Formula & System & Theory & Remark & Result \\
\hline
(001)-(2×1) surface of Ge, clean away from the reaction site & reaction SiHCl2* → SiCl2* + H* (decomposition of an adsorbed fragment; the group's H moves to a surface Ge atom that is two bonds from its site, and its Si atom bonds to a surface Ge atom that is two bonds from its site) at the two atoms of one dimer (Ge-SiHCl2 and Ge-H), cell cross-section 2.56 nm² parallel to the surface & r2SCAN+rVV10 & a state with two lone dangling bonds may have a lower, spin-polarized form & length of the new H-Ge bond in the product 1.54 Å; length of the new Si-Ge bond in the product 2.46 Å \\
Ge-capped Si(001)-(2×1) surface, otherwise clean & reaction Ga(C2H5)2* → GaC2H5* + H* + C2H4(g) (β-hydride elimination; the group's β H atom goes to a surface Ge atom that is three or more bonds from its site) at the two atoms of one dimer (Ge-Ga(C2H5)2 and Ge-H), calculated in a cell of 2.36 square nanometers & r2SCAN+rVV10 & the surface rearranged as it relaxed & length of the new H-Ge bond in the product 1.54 Å \\